Computed values

When an O atom (bonded to C and Al; accepting an H bond from O) of intact adsorbed AlMe2(OiPr) on (0001) surface of α-quartz (SiO₂) with 9.7 geminal silanol groups per nm² (coverage = 0.70/nm2) is calculated with r²SCAN on r²SCAN+rVV10 geometries, the ground-state Bader charge of O is -1.37 e, the Bader charge on O in the core-hole state, including the charge of the hole is -0.79 e and the Bader electron gain ΔN of the adsorbate in response to core ionization (overestimates the transferred charge) is 0.12.